Calculated properties

crystal; space group; system; theory; remark; log10 c_eq (per lattice site) at 400 °C, stoichiometric composition; log10 c_eq (per lattice site) at 400 °C, Al-rich by 0.2 at.%; log10 c_eq (per lattice site) at 400 °C, Zr-rich by 0.2 at.%
ZrAl; Cmcm; Zr on Al's site paired with interstitial Al, lowest such form found; PBEsol + dilute-defect thermodynamics with r2SCAN vibrations; not checked against measurements; -23.5; -26.3; -20.6